Calculated properties

| Compound | Symmetry | Functional | Result |
|---|---|---|---|
| Ba₄SrAl₅Ge | P6̄m2, hexagonal | r2SCAN | Ba 5d PDOS at EF (states/eV/Ba atom) 0.21; Sr 4d PDOS at EF (states/eV/Sr atom) 0.15; Al 3p PDOS at EF (states/eV/Al atom) 0.22; Ge 4s PDOS at EF (states/eV/Ge atom) 0.004; Ge 4p PDOS at EF (states/eV/Ge atom) 0.38 |
| NbPd₂Zn | P4/mmm, tetragonal | r2SCAN | Nb 4d PDOS at EF (states/eV/Nb atom) 1.02; Pd 4d PDOS at EF (states/eV/Pd atom) 0.26; Zn 3d PDOS at EF (states/eV/Zn atom) 0.006 |
| Y3CuAl3Ge2 | P-62m | r2SCAN | Y 4d PDOS at EF (states/eV/Y atom) 0.57; Cu 3d PDOS at EF (states/eV/Cu atom) 0.15; Al 3p PDOS at EF (states/eV/Al atom) 0.21; Ge 4s PDOS at EF (states/eV/Ge atom) 0.019; Ge 4p PDOS at EF (states/eV/Ge atom) 0.25 |
| Zr₆BiSb | Pm3̄, cubic | r2SCAN | Zr 4d PDOS at EF (states/eV/Zr atom) 1.55; Bi 6s PDOS at EF (states/eV/Bi atom) 0.026; Bi 6p PDOS at EF (states/eV/Bi atom) 0.21; Sb 5s PDOS at EF (states/eV/Sb atom) 0.032; Sb 5p PDOS at EF (states/eV/Sb atom) 0.20 |
| BaNi9P5 | P63/mmc | r2SCAN | Ba 5d PDOS at EF (states/eV/Ba atom) 0.53; Ni 3d PDOS at EF (states/eV/Ni atom) 0.59; P 3p PDOS at EF (states/eV/P atom) 0.36 |
| Y₂PdSi₃ | Fmmm, orthorhombic | r2SCAN | Y 4d PDOS at EF (states/eV/Y atom) 0.85; Pd 4d PDOS at EF (states/eV/Pd atom) 0.18; Si 3p PDOS at EF (states/eV/Si atom) 0.17 |
| Ti₂IrPd₅ | Pbam, orthorhombic | r2SCAN | Ti 3d PDOS at EF (states/eV/Ti atom) 0.27; Ir 5d PDOS at EF (states/eV/Ir atom) 0.76; Pd 4d PDOS at EF (states/eV/Pd atom) 0.35 |
| LaNiPdSi₂ | I4̄m2, tetragonal | r2SCAN | La 5d PDOS at EF (states/eV/La atom) 0.70; La 4f PDOS at EF (states/eV/La atom) 0.070; Ni 3d PDOS at EF (states/eV/Ni atom) 0.90; Pd 4d PDOS at EF (states/eV/Pd atom) 0.34; Si 3p PDOS at EF (states/eV/Si atom) 0.38 |
| SrPt₂O₄ | P1̄, triclinic | r2SCAN | Sr 4d PDOS at EF (states/eV/Sr atom) 0.023; Pt 5d PDOS at EF (states/eV/Pt atom) 0.34; O 2p PDOS at EF (states/eV/O atom) 0.15 |
| SrMn₆Ge₆ | Cmmm, orthorhombic | r2SCAN | Sr 4d PDOS at EF (states/eV/Sr atom) 0.28; Mn 3d PDOS at EF (states/eV/Mn atom) 0.68; Ge 4s PDOS at EF (states/eV/Ge atom) 0.028; Ge 4p PDOS at EF (states/eV/Ge atom) 0.30 |
| Li₄AmSb₂ | R3̄m, rhombohedral | r2SCAN | Am 6d PDOS at EF (states/eV/Am atom) 0.20; Am 5f PDOS at EF (states/eV/Am atom) 0.38; Sb 5s PDOS at EF (states/eV/Sb atom) 0.002; Sb 5p PDOS at EF (states/eV/Sb atom) 0.067 |
| Ta₄Ir₂N | Fd3̄m, cubic | r2SCAN | Ta 5d PDOS at EF (states/eV/Ta atom) 0.99; Ir 5d PDOS at EF (states/eV/Ir atom) 0.73; N 2p PDOS at EF (states/eV/N atom) 0.079 |